{"compound": "wz-Al0.75Sc0.25N:Mg,Hf with 4.17% Mg and 4.17% Hf as percentages of all cation sites", "system": "stress-free, one quasi-random Al32Sc12Hf2Mg2N48 cell, single domain", "method": "r²SCAN", "remark": "not checked against measurements", "e33 [C/m2]": 2.30, "e31 [C/m2]": -0.69, "e15 [C/m2]": -0.26, "thin-film piezoelectric stress constant e31,f (clamped) [C/m2]": -1.98}
{"compound": "reaction Co(tmeda)(C2H4)Cl* → Co(tmeda)Cl* + C2H4* on Al/Co-terminated CoAl(110)", "system": "tmeda: tetramethylethylenediamine", "method": "RPBE//rev-vdW-DF2", "remark": "a pose with a barely broken bond is lower; may include the slab's own magnetism", "activation barrier relative to the adsorbed reactant [eV]": 0.12}
{"compound": "WSi2 (tungsten disilicide)", "space_group": "I4/mmm, tetragonal", "system": "isolated 0.59 nm thick (101) slab, 6 atomic layers, both faces Si-terminated and cut 0.99 Å above the next W layer, 300 K, current along [010]", "method": "RPBE on rescaled r2SCAN geometries", "remark": "not checked against measurements", "width-normalized ballistic conductance [G₀/nm]": 6.62, "Sharvin conductance per unit cross section G_Sh/A [×10¹⁵ S/m²]": 0.855, "(G_bal/A)/(G_bal/A)_bulk": 6.53, "conductivity relative to bulk at the same constant relaxation time": 3.39}
{"compound": "a-Si3N4 with 4.3 NH2/nm² and 4.3 NH/nm²", "system": "B atom (bonded to 3 F, and to N of the surface) of intact adsorbed BF3, coverage 0.86 per nm²", "method": "HSE06 ΔSCF on r2SCAN+rVV10 geometries", "remark": "not checked against measurements; one small patch, and a learned potential made the glass; the surface is metastable, as it has a lower form", "XPS chemical shift of B 1s vs. B bonded to 3 F in BF3(g) [eV]": -5.03}
{"compound": "the gas-phase reaction BBr3 + HF → BFBr2 + HBr", "method": "transition-state theory on CCSD(T)//PBE0-D3(BJ)", "remark": "not checked against measurements; the barrier from the reactants' complex may be much higher", "log10 of the pseudo-first-order rate coefficient (s⁻¹) at 200 °C under 100 Pa of the co-reactant": -4.1, "log10 of the pseudo-first-order rate coefficient (s⁻¹) at 300 °C under 100 Pa of the co-reactant": -2.8, "log10 of the pseudo-first-order rate coefficient (s⁻¹) at 400 °C under 100 Pa of the co-reactant": -1.9}
{"compound": "interstitial N in a stack of monoclinic HfO2(010) between Mo(110) electrodes with 5.6 more O per nm²", "system": "1.2 Å from the electrode's outer plane at interface 1, 9.4×10¹³ per cm²", "method": "r²SCAN", "remark": "one site in one model; includes another atom's leaving its site; not checked against measurements", "E_f at the electrode's E_F (N2 molecule reference) [eV]": -1.95}
{"compound": "oxidative addition reaction RhH(CO)3 + HCl → RhH2Cl(CO)3 in the gas phase", "method": "ωB97X-D3(BJ)", "entropy change of the reaction at 298 K and 1 bar [J/(mol K)]": -145.6, "change in zero-point energy on reaction [kJ/mol]": 12.0}
{"compound": "Si(110), with one H on each top Si atom", "system": "reaction Si-H* + SiHCl3 → Si-SiCl3* + H2, 1.25 nm² cell, gas at 10 Pa", "method": "transition-state theory on HSE06-D3(BJ)//r2SCAN+rVV10", "remark": "r2SCAN+rVV10 missed its lab check on sticking probabilities; with estimated vibrations", "log₁₀ of the net reaction rate per surface site (s⁻¹) at 150 °C, side reactions ignored": -25.3, "log₁₀ of the net reaction rate per surface site (s⁻¹) at 250 °C, side reactions ignored": -20.5, "log₁₀ of the net reaction rate per surface site (s⁻¹) at 350 °C, side reactions ignored": -17.2, "log₁₀ of the net reaction rate per surface site (s⁻¹) at 450 °C, side reactions ignored": -14.7}
{"compound": "Al3Sc (scandium trialuminide)", "space_group": "Pm-3m, cubic", "system": "(110) surface plane, L12 structure, 17.3 Å slab, relaxed in the 1×1 cell, cut between atomic planes 1.44 Å apart, with Al and Sc outermost on one side and Al on the other, on the side cut with Al and Sc outermost, for the outermost Sc atom", "method": "r²SCAN", "outward displacement from the ideal bulk position [Å]": 0.03, "displacement parallel to the surface from the ideal bulk site [Å]": 0.00, "Bader charge [e]": 1.27, "minimum Sc-Al distance [Å]": 2.867}
{"compound": "wurtzite AlN doped with Zr (12.5% of cation sites), charge-compensated by cation vacancies (4.17% of cation sites)", "system": "stress-free, one quasi-random Al40Zr6N48 cell, single domain", "method": "r2SCAN+rVV10", "clamped-ion piezoelectric constant e33 [C/m2]": -0.42, "relaxed-ion minus clamped-ion piezoelectric constant e33 [C/m2]": 2.74, "clamped-ion C33 [GPa]": 423}
{"compound": "cyclopentadiene/Mo(321) adsorption system", "method": "rev-vdW-DF2", "minimum adsorbate–surface C–Mo distance [Å]": 2.22, "max. C-C bond length (adsorbate) [Å]": 1.53}
{"compound": "Al(C2H5)Cl2 adsorbed on Al/Ir-terminated IrAl(110)", "method": "detailed balance with unit sticking on RPBE//rev-vdW-DF2", "remark": "the same calculation in rev-vdW-DF2 missed its lab check on binding energies", "base-10 logarithm of the desorption rate constant in s⁻¹ at 200 °C": 8.9, "base-10 logarithm of the desorption rate constant in s⁻¹ at 300 °C": 10.4, "base-10 logarithm of the desorption rate constant in s⁻¹ at 400 °C": 11.5}
{"compound": "amorphous InGaZnO4 (cooled at 3 K/ps)", "system": "O atom (bonded to 2 In and 1 Ga; to 2 In, 1 Ga and 1 Zn without the defect; 2.42 Å from the defect) at an O vacancy holding one H (charge -1; as H on metal; the missing O was bonded to 3 In; nearest metals In at 1.6 Å, In at 2.1 Å, In at 2.2 Å, Ga at 2.9 Å and Ga at 3.5 Å)", "method": "LAK on r2SCAN geometries", "remark": "such values missed their lab check; a learned potential made the glass; metals trap two of the electrons, and in HSE06 such forms are almost never as stable as charge +1", "¹⁷O quadrupole coupling constant (C_Q) [MHz]": 3.34}
{"compound": "nitrogen-doped diamond (Fd-3m, 1.56% of C sites substituted, 2.8×10²¹ cm⁻³)", "system": "periodic array of neutral dopants, at the undoped r2SCAN lattice, site symmetry 3m, no spin-orbit coupling", "method": "LAK on r2SCAN geometries", "remark": "not checked against measurements", "magnetic moment per dopant atom [Bohr magnetons]": 1, "μ(N) [Bohr magnetons]": 0.18, "local magnetic moment on the neighbors of N [Bohr magnetons]": 0.42}
{"compound": "dissociation of CFCl⁻ into CF and Cl⁻ in the gas phase", "method": "ωB97M-V//ωB97X-D3(BJ)", "remark": "not checked against measurements", "0 K dissociation energy [eV]": 0.87}
{"compound": "amorphous SiO2 with 4.1 OH per nm², carrying the product of O-H* + MoCp2H2 → O-MoH(C5H5)2* + H2", "system": "H2 adsorbed, 1.45 nm² cell", "method": "transition-state theory on HSE06-D3(BJ)//r2SCAN+rVV10", "remark": "not checked against measurements; one patch of a glass that a learned potential made; the precursor's own reaction is doubtful; the slab has a lower form", "Arrhenius activation energy of molecular desorption at 250 °C [eV]": 0.07, "lg(k_des/s⁻¹), molecular desorption, T = 150 °C": 12.2, "lg(k_des/s⁻¹), molecular desorption, T = 250 °C": 12.4, "lg(k_des/s⁻¹), molecular desorption, T = 350 °C": 12.5, "lg(k_des/s⁻¹), molecular desorption, T = 450 °C": 12.6}
{"compound": "aqueous-phase [TiF3(OH)(H2O)2]", "system": "distorted octahedral, singlet", "method": "B3LYP-D4/C-PCM with no outer waters", "O–H bond length of the H with the most positive partial charge [Å]": 0.972, "zero-point vibrational energy [kJ/mol]": 177.0, "coordination number of Ti": 6}
{"compound": "CoSi2(111) (Si/Co/Si top trilayer, no adsorbates)", "system": "etch step HF(g) → F (on 1 Si) + H (on 1 Co and 1 Si) (HF breaking its H-F bond), 1.10 nm² cell", "method": "transition-state theory on rev-vdW-DF2//r2SCAN+rVV10", "remark": "not checked against measurements", "log10 of the reaction rate per free site (s⁻¹) from the gas at 1 Torr and 25 °C": 2.5, "log10 of the reaction rate per free site (s⁻¹) from the gas at 1 Torr and 250 °C": 2.7, "log10 of the reaction rate per free site (s⁻¹) from the gas at 1 Torr and 600 °C": 3.0, "log10 of the surface reaction rate constant in s⁻¹ at 25 °C, from the adsorbed state": 7.8, "log10 of the surface reaction rate constant in s⁻¹ at 250 °C, from the adsorbed state": 9.4}
{"compound": "t-HfO2 (112) slab in vacuum (P42/nmc, 8 cation layers)", "system": "indexed on a 3.6 × 3.6 × 5.2 Å cell, with 1 NH3 taken up on each face per 36 Å² cell", "method": "one-shot HSE06 on r2SCAN+rVV10 orbitals and geometries", "remark": "not checked against measurements; it may have no barrier to the lower form; sensitive to the arrangement of H; only metastable; the k-mesh can miss a band edge", "electron affinity from the bulk CBM, averaged over both surfaces [eV]": 1.79}
{"compound": "wz-AlN:Li,P with 12.5% Li and 12.5% P as percentages of all cation sites", "system": "stress-free, one quasi-random Al36Li6P6N48 cell", "method": "GGA-PBEsol", "remark": "the same calculation in r2SCAN+rVV10 missed its lab check", "electromechanical coupling factor kt² [%]": 10.2}
{"compound": "a-MoO3 surface (4.1 OH nm⁻²) representing the native oxide of molybdenum", "system": "reaction O-[C6H11]* + MoO2Cl2 → O-MoOCl2(O[C6H11])* at a full inhibitor layer of 3-hexyne (bound by hexyne + H* → C6H11*; 2.7 per nm²), 1.46 nm² cell", "method": "r2SCAN+rVV10", "remark": "one patch of a glass that a learned potential made", "Bader partial charge on the reacting C atom in the transition-state structure [e]": 0.80, "Bader partial charge on the reacting Mo atom in the transition-state structure [e]": 2.58}
{"compound": "clean (0001) surface of ruthenium", "system": "N atom (bonded to N and O, and to Ru of the surface) of intact adsorbed N2O, coverage 0.99 per nm²", "method": "r2SCAN ΔSCF on r2SCAN+rVV10 geometries", "remark": "not checked against measurements; at best metastable, as a reacted form is lower", "core-level N 1s binding-energy shift (relative to N bonded to N and O in gaseous N2O, after adding the adsorbate-free surface's work function) [eV]": -8.48, "initial-state part of the N 1s shift (relative to N bonded to N and O in gaseous N2O, after adding the adsorbate-free surface's work function) [eV]": -2.91, "final-state (screening) part of the N 1s shift (relative to N bonded to N and O in gaseous N2O, after adding the adsorbate-free surface's work function) [eV]": -5.57}
{"compound": "amorphous InGaZnO_x (In/Ga/Zn molar ratio 10/1/1)", "system": "In atom (bonded to 6 O at 2.10 to 2.32 Å) (the lower in coupling of 2 such), defect-free, quenched sample 2", "method": "r2SCAN with semicore states", "remark": "such values missed their lab check, which had only other elements; a learned potential made the glass", "¹¹⁵In C_Q [MHz]": -173}
{"compound": "V_O near the a-Al2O3/a-InGaZnO4 interface", "system": "6.4 Å into the amorphous InGaZnO4 from interface 1, total charge 0, reaction: the O vacancy + H2 → 2 H on its cations", "method": "r²SCAN", "remark": "one path at one site in one model; an end point may not be fully relaxed; more than one step, with one saddle converged; the path dips below its end; only H's modes are counted, with one too many at the saddle; not checked against measurements", "ZPE correction to the forward barrier (H) [eV]": -0.093, "ΔZPE of the forward barrier for D [eV]": -0.066, "ΔE_ZPE,rev (H) [eV]": -0.059, "ΔZPE of the reverse barrier with deuterium [eV]": -0.042, "zero-point vibrational energy (ZPVE) correction to the energy of reaction, with H [eV]": -0.035, "ZPE(final state) − ZPE(initial state), D isotope [eV]": -0.024}